Computed values

Crystal	Symmetry	Method	Shear modulus (Hill average) [GPa]	Young's modulus (Hill average) [GPa]	Elastic constant C11 [GPa]	Elastic constant C12 [GPa]	Elastic constant C13 [GPa]	Elastic constant C33 [GPa]
Zn4Mg3CdSe8	P3m1	PET-OMAD-S (machine-learned potential)	18.67	50.18	79.80	42.35	35.57	95.60